Calculated properties

DFT (PBE) run on ScGaO3 (C2/m) finished: polycrystalline shear modulus in the Voigt-Reuss-Hill approximation = 64.66 GPa, Hill-averaged Young's modulus = 168.6 GPa
MACE-MPA-0 (machine-learned potential) run on HfCr3N4 (Pm-3m), Nb(Cr), 1/12 substitution (remark: not the ground state) finished: energy of substitution = -1.12 eV
DFT (PBE) run on Ru3Ga (P63/mmc), (0001) surface, 10.8 Å film (remark: doubtful: it includes the strain energy of another functional's geometry) finished: specific surface energy = 1.55 J/m²
rev-vdW-DF2 run on GeC (P63/mmc), two-dimensional structure, 2-layer stack finished: conduction band minimum below the vacuum level = 4.01 eV
DFT (PBE) run on ordered LiTa0.5Nb0.5O3 (R-3), (11-20) surface, 7.7-Å-thick slab (remark: doubtful: it includes the strain energy of another functional's geometry) finished: specific surface energy = 1.06 J/m²
DFT (PBEsol) run on Cs2AgInBrCl5 (I4mm) finished: mass density = 4.309 g/cm³, mean NN distance = 2.788 Å, lattice parameter along the a axis = 7.363 Å, c-axis length = 10.60 Å, average distance from Cl to its 2 nearest neighbors = 2.601 Å, average distance from Br to its 2 nearest neighbors = 2.715 Å
HSE06@PBE run on HfSiC2 (R3m), neutral C(i), biaxial ε_∥ = +2.25%, (0001) plane in the ordered lattice's basis, cell size 28 atoms (remark: doubtful) finished: calculated largest E_g near the Fermi energy = 0.704 eV
DFT (PBE) run on ZrTa2C3 (P-3m1), B(C) (next to 6 Ta), 16.7% B-doped finished: lattice parameter along the a axis = 3.227 Å, c-axis length = 7.923 Å, average of the 6 shortest interatomic distances from the doping site = 2.286 Å, change in average atomic volume = 1.394 %